DFT results

rutile SnO2 (space group P42/mnm), In on Sn's site, charge +1, spin 1, about C2v symmetry, nucleus: Sn with 6 O at 2.01 to 2.18 Å, 2.18 Å from the atom with the most spin, mean of 2 alike / r²SCAN on HSE06 geometries (remark: the isotropic part lacks core polarization) / isotropic ¹¹⁹Sn hyperfine coupling a 61.5 MHz / axial ¹¹⁹Sn hyperfine coupling b (A∥ = a + 2b) 2.69 MHz